According to r²SCAN+rVV10, OsGd2 (space group Fm-3m) has a density of 10.87 g/cm^3, a decomposition energy (negative if stable) of 85 meV/atom, a cohesive energy Ec of 5.82 eV/atom and a DOS(EF) of 0.52 per eV per atom. At the r2SCAN level, Sc2MgO4 (space group Fd-3m) shows a density of 3.55 g/cm^3, a decomposition energy (negative if stable) of 47 meV/atom and a cohesive energy Ec of 6.57 eV/atom.